Calculated properties

HSE06 run on NaIn2Cl3 (I4/mmm) finished: calculated least direct gap = 2.82 eV
r2SCAN run on KLuCr2O8 (I-4) finished: calculated least direct gap = 2.23 eV
HSE06 run on ScF3 (scandium fluoride) (Pm-3m) finished: calculated least direct gap = 9.34 eV
r2SCAN+U run on CoMn2O4 (cobalt manganite) (Fddd) finished: calculated least direct gap = 1.43 eV
r2SCAN+rVV10 run on KLi2WO3F3 (Immm) finished: calculated least direct gap = 4.47 eV
r2SCAN run on (NH4)2KMoF6 (Fm-3m) finished: calculated least direct gap = 2.18 eV
HSE06 run on NaBe4P3 (P-3m1) finished: calculated least direct gap = 2.11 eV
r2SCAN+rVV10 run on CsBi2BS5 (C2/m), non-spin-polarized finished: calculated least direct gap = 1.36 eV